| Crystal | Symmetry | Case | Functional | Remark | Result | expt. |
|---|---|---|---|---|---|---|
| α-germanium telluride | R3m | on the r2SCAN+rVV10 structure | RPA | Reuss's bound; only a stand-in for this quantity | bulk modulus B 38 GPa | bulk modulus 49.9 GPa |
| MnPdCu4 | C2/m | - | r²SCAN+SOC | - | m_orb(Mn) for M ∥ b 0.010 μ_B; m_orb(Pd) for M ∥ b 0.011 μ_B; Mn orbital moment for magnetization along [1 0 0.47] 0.011 μ_B; Pd orbital moment for magnetization along [1 0 0.47] 0.015 μ_B | - |